DFT results

Formula & Space group & System & Method & Remark & Result \\
\hline
KCdN$_{3}$O$_{6}$ & R3, no. 146 & neutral N vacancy, simulation box of 33 atoms & DFT (LDA) & - & net spin moment of the cell 1 μB; largest spin moment on one atom 0.530 μB \\
CeIrAlH$_{2}$ & P6$_{3}$/mmc, no. 194 & N-on-H substitution, sublattice concentration 1/12 & DFT-PBEsol & doubtful & net spin moment of the cell 2.439 μB \\
disilicon dinitride oxide (Si$_{2}$N$_{2}$O) & Cmc2$_{1}$, no. 36 & Rh-on-Si substitution, sublattice concentration 1/12 & MS-B86bl & - & net spin moment of the cell 1 μB; largest spin moment on one atom 0.535 μB \\
hcp metallic silver & - & substitutional Mn dopant, sublattice concentration 1/36 & DFT-PBEsol & doubtful & net spin moment of the cell 4.514 μB \\
SrLa3Zn2 & P4/mmm & Cu substituting for Zn, 1 in 8 & BEEF-vdW & doubtful & net spin moment of the cell 0.011 μB \\
MgVI$_{4}$ & - & neutral I vacancy (next to 1 Mg and 2 V) in a sheet, simulation box of 36 atoms & r2SCAN+D3(BJ) & - & net spin moment of the cell 19 μB; largest spin moment on one atom 2.996 μB \\
Ga4Se3S & C2/m & P substituting for S, 1 in 4 & DFT (LDA) & doubtful & net spin moment of the cell 0.286 μB; largest spin moment on one atom 0.093 μB \\
double perovskite Cs2NaSbCl6 & Fm-3m & neutral Na interstitial, 30-atom cell & r2SCAN+D4 & - & net spin moment of the cell 1 μB; largest spin moment on one atom 0.370 μB \\